With rev-vdW-DF2, we obtain for the bond scission of adsorbed CH$_{3}$N(CH$_{2}$)CH$_{3}$ that gives CH$_{3}$N(CH)CH$_{3}$* and H* on rhodium (111) (remark: not checked against measurements) a reaction energy at infinite separation of the adsorbed species of -0.20 eV.
Calculations on an O atom (bonded to 4 Ga; 3.09 Å from the defect) at an O vacancy holding one H (charge -1; as H on metal; the missing O was bonded to 3 Ga; nearest metals Ga at 1.7 Å, Ga at 1.8 Å, Ga at 2.5 Å, Ga at 3.0 Å and Ga at 3.7 Å) in amorphous Ga2O3 with HSE06 on r²SCAN geometries (remark: such values missed their lab check; a learned potential made the glass; metals trap two of the electrons, and in HSE06 such forms are almost never as stable as charge +1) yield a ¹⁷O quadrupolar coupling constant C_Q of -3.33 MHz.
With LAK on r²SCAN geometries, we obtain for an O atom (bonded to 1 In and 2 Zn at 2.00 to 2.05 Å) in amorphous 5:1:6 indium-gallium-zinc oxide (defect-free, quenched sample 4) (remark: such values missed their lab check; a learned potential made the glass) a ¹⁷O quadrupolar coupling constant C_Q of -3.71 MHz.
Calculations on an O atom (bonded to 1 In, 2 Ga and 1 Zn; 3.63 Å from the defect) at interstitial H (charge -1; as a hydroxyl; nearest metals Zn at 2.4 Å, Ga at 2.7 Å, In at 2.8 Å, In at 2.9 Å and Zn at 3.3 Å) in glassy InGaZnO$_{4}$ with LAK on r²SCAN geometries (remark: such values missed their lab check; a learned potential made the glass; metals trap two of the electrons, and in HSE06 such forms are almost never as stable as charge +1; includes a lasting rearrangement of the glass) yield a ¹⁷O quadrupolar coupling constant C_Q of 2.31 MHz.
Calculations on bis(2,4-dimethylpentadienyl)ruthenium adsorbed on a full inhibitor layer of acetylacetone (enol) (bound by Hacac + NH2* → C5H7O2* + NH3; 3.4 per nm²) on amorphous Si$_{3}$N$_{4}$, surface groups: 4.3 NH$_{2}$/nm² + 4.3 NH/nm² (1.16 nm² cell) with transition-state theory on r²SCAN+rVV10 (remark: not checked against measurements; one patch of a glass that a learned potential made; the slab has a lower form; with estimated vibrations) yield a log10 of the molecular desorption rate constant in s⁻¹ at 150 °C of 12.1.
Calculations on S substituting for Si at the coincidence interface of Si-terminated NiSi2(111) with Ti-terminated TiN(111) (one solute atom per 0.88 nm², matched at 7:12 surface cells, rotated by 10.9°, TiN strained by -2.8% and -2.8%) with r2SCAN (remark: not checked against measurements; an idealized interface, with no sites tried inside the TiN) yield a lowest segregation energy, referenced to a substitutional site in bulk NiSi$_{2}$ (negative values favour segregation) of -1.49 eV.
With r²SCAN+rVV10, we obtain for the removal of one surface atom as InH3(g) on H adsorbed on clean InP(110), coverage 8.2 nm⁻² (1.47 nm² cell) (remark: not checked against measurements; an upper bound) a ΔE$_{removal}$ at the most favorable site found, with any ligands drawn from the surface of 6.04 eV.
Calculations on an O atom (bonded to 2 Al at 1.73 to 1.78 Å and 1 Zn at 2.10 Å; 2.6 Å from the defect's centre; 0.2 Å into the amorphous InGaZn4O7 from the interface) at C on O's site with added H (charge -1; 1.6 Å into the amorphous InGaZn4O7 from the interface) in a stack of non-crystalline Al$_{2}$O$_{3}$ layer over a non-crystalline InGaZn$_{4}$O$_{7}$ underlayer with HSE06 ΔSCF (remark: atoms' shifts narrowly missed their lab check; one small model of the interface; a lower structure may be missing) yield an O 1s BE shift vs. the same atom without the defect of -0.69 eV.
With LDA, we obtain for wurtzite ZnO containing 25 at.% beryllium relative to total cations (stress-free, one quasi-random Zn36Be12O48 cell) (remark: the same calculation in r2SCAN+rVV10 missed its lab check) an ε$_{∞}$ perpendicular to c of 4.21 and an ε$_{zz}$^∞ (z ∥ c) of 4.30.
With PBEsol, we obtain for the anatase polymorph of TiO$_{2}$ with 1 Sc and 1 V incorporated substitutionally at Ti sites for every 8 formula units (lowest arrangement found, stress-free, space group P-42m, the ideal anatase cell's axes a ≤ b, single domain at 0 K and fixed strain) (remark: the same calculation in r2SCAN+rVV10 missed its lab check) a mean static dielectric constant ε$_{0}$ of 52.3, a static dielectric constant along a of 62.2, a b-axis static dielectric constant of 62.2 and a zero-frequency relative permittivity for E ∥ c of 32.7.
Calculations on the gas-phase reaction MgHCl⁻ → MgH + Cl⁻ with ωB97M-V//ωB97X-D3(BJ) (remark: not checked against measurements) yield a dissociation energy (T = 0 K) of 1.77 eV.
Calculations on an O atom (bonded to 3 In; 2.97 Å from the defect) at an O vacancy holding two H (charge 0; as two H on metals; the missing O was bonded to 3 In and 1 Zn; nearest metals In at 1.9 Å, In at 2.5 Å, In at 2.5 Å, Zn at 2.6 Å and In at 3.6 Å) in amorphous 5:1:3 indium-gallium-zinc oxide with r2SCAN (remark: such values missed their lab check; a learned potential made the glass) yield a ¹⁷O quadrupolar coupling constant C_Q of 4.75 MHz and an EFG asymmetry parameter η of 0.69.
With PBEsol, we obtain for the band of the symmetric Hf-N stretch of N bonded to two C and Hf (mixed with the rock of CH3 bonded to N; one mode per cell) at the reacting site after the step Ge-H* + Hf(NMe2)4 → Ge-Hf(NMe2)3* + HNMe2 on dimerized Ge(100) slab (2×1 reconstruction, one terminal H per dimer atom) (1.3 nm² cell) (remark: not checked against measurements; the product may have lower forms; rough, from few k-points) an in-plane IR intensity per cell (x + y) of 45 km/mol.
Calculations on an extra Cu atom in hydrogenated amorphous silicon, with 10% H (charge +1, Fermi level at mid-gap, mean over cells' lowest sites) with r²SCAN+rVV10 on r²SCAN geometries (remark: not checked against measurements; a learned potential made the glass; the glass settled further in some cells) yield a solution energy relative to bulk Cu of 0.13 eV and a solution energy referenced to the isolated Cu atom of -4.00 eV.
With r²SCAN+rVV10, we obtain for polar orthorhombic (Pca21) HfO2 with Sr on 3.12% of the cation sites and compensating vacancies on 1.56% of the O sites ((111) film at +2% biaxial strain, one quasi-random Hf31SrO63 cell) an average AIM (Bader) charge of Sr of 1.59 e, an average AIM (Bader) charge of Hf of 2.73 e and an average AIM (Bader) charge of O of -1.37 e.
With r2SCAN, we obtain for P21/c-phase HfO$_{2}$ with 12.5% of the cation sites taken by Y and 6.25% of the anion sites taken by F (stress-free, one quasi-random Hf28Y4O60F4 cell) (remark: not checked against measurements) an energy difference from the polar Pca2_1 phase, E − E(Pca2_1) of -52.8 meV per formula unit.
With PBEsol on rescaled r²SCAN geometries, we obtain for a free-standing 4.97 nm thick (0001) film of Os (space group P63/mmc) (23 atomic layers, 300 K, current along [11-20]) (remark: not checked against measurements) a width-normalised ballistic conductance for a chemical potential shift of -0.2 eV of 76.6 G₀/nm, a width-normalised ballistic conductance for a chemical potential shift of -0.1 eV of 76.5 G₀/nm, a width-normalised ballistic conductance for a chemical potential shift of +0.1 eV of 80.0 G₀/nm and a width-normalised ballistic conductance for a chemical potential shift of +0.2 eV of 79.9 G₀/nm.
Calculations on interstitial boron in BN (space group No. 216) (charge +2, spin 1/2, about C3v symmetry, nucleus: N with 4 B at 1.57 Å, 2.26 Å from the atom with the most spin) with r²SCAN on HSE06 geometries (remark: this charge is never the stable one) yield a ¹⁴N nuclear quadrupole coupling constant of -0.32 MHz and a spin-up minus spin-down electron count in the atom's Voronoi cell of 0.013 electrons.
Calculations on the aqueous cleavage of the Si-N bond of Si(NHSiH3)(OH)2-NHSiH3 (a cluster model of silicon nitride) by water (3 further explicit waters, in pure water, associative path) with ωB97M-V/C-PCM//B3LYP-D4 (remark: this method missed its lab check) yield a free energy of the pre-reaction complex with respect to the isolated reactants at 25 °C of 13.4 kJ mol⁻¹, a Gibbs free energy of the first transition state (Si-O bond formation and 2 H transfers) relative to the separated reactants at 25 °C of 98.6 kJ mol⁻¹, a Gibbs free energy at 25 °C of adduct intermediate Int1 referenced to the infinitely separated reactants of 97.7 kJ mol⁻¹, a Gibbs energy ΔG of transition state 2 (transfer of hydrogen) relative to the infinitely separated reactants at 25 °C of 98.2 kJ mol⁻¹, a second-intermediate free energy referenced to the free reactants (adduct, 25 °C) of 29.8 kJ mol⁻¹ and a Gibbs free energy of the product complex relative to the separated reactants at 25 °C of -13.9 kJ mol⁻¹.
With scalar-relativistic r²SCAN, we obtain for an isolated pair of neutral Ru and Cs atoms (lowest electronic state found, positive if the Cs end is positive) a μ at 2.4 Å separation of 6.23 D.
Calculations on SiCl$_{3}$OCH(CH$_{2}$N(CH$_{3}$)$_{2}$)(CH$_{3}$) on NiSi(111) with mixed Ni–Si termination with detailed balance with unit sticking on r²SCAN+rVV10//rev-vdW-DF2 (remark: the same calculation in rev-vdW-DF2 missed its lab check on binding energies) yield a base-10 logarithm of the desorption rate constant in s⁻¹ at 200 °C of 2.0, a base-10 logarithm of the desorption rate constant in s⁻¹ at 300 °C of 4.9 and a base-10 logarithm of the desorption rate constant in s⁻¹ at 400 °C of 7.0.
With HSE06 on r²SCAN geometries, we obtain for an O atom (bonded to 1 Ga and 2 Zn; 1.86 Å from the defect) at an O vacancy holding two H (charge +2; as one H on metal and a hydroxyl; the missing O was bonded to 2 Ga and 1 Zn; nearest metals Ga at 1.7 Å, Zn at 1.9 Å, Ga at 2.5 Å, Ga at 3.1 Å and In at 3.5 Å) in amorphous 1:3:2 indium-gallium-zinc oxide (remark: such values missed their lab check; a learned potential made the glass) a ¹⁷O quadrupolar coupling constant C_Q of 3.64 MHz.
Calculations on SiCl adsorbed on Si-terminated IrSi(011) (axes b < a < c) with rev-vdW-DF2 (remark: this method missed its lab check) yield a formation energy relative to SiH$_{4}$(g), HCl(g) and H$_{2}$(g) of -1.89 eV.
Calculations on a shorted MIM capacitor with a wurtzite Al$_{0.67}$Sc$_{0.33}$N(0001) dielectric and W(110) electrodes (6 cation planes thick, ordered alloy with zigzag chains of the rarer cation, bcc W strained to fit the film, abrupt single-domain model) with PBEsol with a finer k-mesh on r²SCAN+rVV10 geometries (remark: the same calculation in r2SCAN+rVV10 missed its lab check; the film is so thin that its interfaces distort its middle; includes any change in the interface's bonding) yield a ferroelectric modulation of the electron barrier height (polarisation away from minus towards the electrode) of -0.56 eV.